Simulation summary

| Crystal | Symmetry | Case | Theory | Remark | Calculated band gap [eV] | observed |
|---|---|---|---|---|---|---|
| MgGa2SiN4 | I-42m | at 9 GPa | DD-r²SCANH | - | 5.36 | - |
| CsKRb2Mg4Sb4 | I4mm | - | vdW-DF3-opt1 | - | 1.09 | - |
| hexagonal SnNi6Sb | P-6m2 | - | DFT-r2SCAN | - | 0.00 | - |
| monoclinic Pb4Sr2Te5S | C2/m | with the lattice vectors of Sr2Sn4Te5S | DD-RSH-CAM | - | 1.53 | - |
| ilmenite-type LiNbO3 | R-3 | +1% biaxial strain in the (11-20) plane | DFT-r2SCAN | - | 4.39 | unstrained LiNbO3 (trigonal, R3c): band gap = 4.0 eV |
| rhombohedral thallium hexafluoroarsenate | R-3 | under biaxial strain of +3% in the (11-20) plane | QSGW | - | 9.82 | - |
| half-Heusler VRuSb | F-43m | - | DFT (LDA) | doubtful: the gap is so narrow that the bands may be crossed or inverted | 0.13 | - |
| gamma titanium aluminide | - | uniaxial strain ∥ [001]: -3%, transverse dimensions constant | DFT-r2SCAN | - | 0.00 | unstrained TiAl (phase not stated): band gap = 0 eV (metallic, no gap) |